Calculated properties

## 2D heterostructure molybdenum diselenide/PtSTe
r2SCAN+rVV10 results
E_b: 16.0 meV/Å^2
separation between the two sheets: 3.70 Å
interfacial dipole shift: 0.0708 eV

## 2D heterostructure PtSTe/MoxW1−xS2 (x = 0.25)
r2SCAN+rVV10 results
E_b: 16.1 meV/Å^2
separation between the two sheets: 3.66 Å
interfacial dipole shift: -0.0960 eV

## 2D heterostructure PtSTe/tungsten diselenide
r2SCAN+rVV10 results
E_b: 16.0 meV/Å^2
separation between the two sheets: 3.70 Å
interfacial dipole shift: -0.0211 eV

## PtSTe on MoTe2
r2SCAN+rVV10 results
E_b: 15.7 meV/Å^2
separation between the two sheets: 3.88 Å
interfacial dipole shift: -0.0184 eV

## ZrS2 on ZrSeS
r2SCAN+rVV10 results
E_b: 13.5 meV/Å^2
separation between the two sheets: 3.30 Å
interfacial dipole shift: 0.00902 eV

## WTeS on PtTe2
r2SCAN+rVV10 results
E_b: 16.3 meV/Å^2
separation between the two sheets: 3.52 Å
interfacial dipole shift: 0.137 eV

## WSeTe on WS2
r2SCAN+rVV10 results
E_b: 17.9 meV/Å^2
separation between the two sheets: 3.69 Å
interfacial dipole shift: -0.0882 eV

## MoTe2 on PtSeS
r2SCAN+rVV10 results
E_b: 16.3 meV/Å^2
separation between the two sheets: 3.57 Å
interfacial dipole shift: -0.261 eV